First-principles data

We ran optB88-vdW//r2SCAN+rVV10 on the reaction MoCl5 → MoCl4* + Cl* at a full inhibitor layer of butanethiol (bound by BuSH + F* → C4H9S* + HF; 4.2 per nm²), less one molecule per cell, on F-terminated amorphous HfO2 (6.7 F nm⁻²) (1.19 nm² surface unit cell) (remark: not checked against measurements; in the adsorbed product the ligand only bridges to the surface; one patch of a glass that a learned potential made; the slab has a lower form) and found that its reaction energy from the separated reactants to the adsorbed products is -0.54 eV.

When the reaction O-H* + MoO2(acac)2 → O-MoO2(acac)* + Hacac (MoO2(acac)2 = bis(acetylacetonato)dioxomolybdenum) on TiN(111) surface with a full O monolayer at bulk-continuation N sites, one in three O present as O-H (1.62 nm² surface unit cell) is calculated with rev-vdW-DF2//r2SCAN+rVV10 (remark: not checked against measurements; a structure isn't fully relaxed; other bonds change too), the reaction energy from the separated reactants to the adsorbed products is -1.01 eV and the by-product desorption energy is 1.02 eV.